Calculated properties

According to r2SCAN meta-GGA, a vacancy of O next to a vacancy of Zn in wurtzite ZnO (P63mc) (charge 0) (remark: such values missed their lab check, which had only other elements) has an initial-state Zn 2p binding-energy shift from the perfect crystal (mean over 2 atoms 4.0 Å from the defect's centre) of -0.43 eV.